Computed values

We ran r²SCAN on Ti4MoWNi2 (P4/mmm) and found that its bulk modulus is 176 GPa.